Computed values

According to r²SCAN+SOC, Hf4PbGe in I422 has a V/N of 21.0 Å³/atom.